Computed values

| Compound | Space group | Method | Remark | Heat of formation [eV atom⁻¹] | lab value |
|---|---|---|---|---|---|
| ScAuO2 | R-3m | SevenNet-0 (machine-learned potential) | - | -2.27 | - |
| NaCuInGaTe4 | I-4, No. 82 | DFT-PBEsol | - | -0.34 | - |
| SrCaFe4Ge4 | Cmmm | DFT-r2SCAN | - | -0.27 | - |
| SrPd2SiAs | I4mm, No. 107 | optB88-vdW | - | -0.81 | - |
| ScSi2NbO8 | I-4m2, No. 119 | LAK | doubtful: it includes the strain energy of another functional's geometry | -3.17 | - |
| RbKN2F | C2/m, No. 12 | DFT-r2SCAN | - | -1.24 | - |
| α-magnesium chloride | R-3m, No. 166 | r²SCAN+D3(BJ) | - | -2.22 | formation enthalpy -2.22 eV/atom (298 K) |
| PdPt5Sn2 intermetallic | I4/mmm, No. 139 | SevenNet-0 (machine-learned potential) | - | -0.39 | - |
| LuAlB2O6 | R-3 | OFR2 | - | -2.94 | - |
| potassium copper fluoride KCuF2 | I-42d, No. 122 | PET-MAD-S 1.6+D3(BJ) (machine-learned potential) | - | -1.96 | - |
| tantalum titanium molybdenum sulfide TaTiMoS6 | P3m1, No. 156 | DFT-PBEsol | doubtful: it includes the strain energy of another functional's geometry | -1.15 | - |
| zirconium carbosulfide MAX phase | - | MACE-MPA-0 (machine-learned potential) | - | -1.38 | - |
| ordered BaHf0.5Zr0.5P2 | P2/m, No. 10 | BLYP | - | -1.27 | - |
| BeCdSSe | Pmm2, No. 25 | DFT (LDA) | - | -0.73 | - |
| Ba2Se2S | Cmc21, No. 36 | DFT-PBEsol | - | -1.65 | - |
| BaTiS3 | R-3c | MS2 | doubtful: it includes the strain energy of another functional's geometry | -1.80 | - |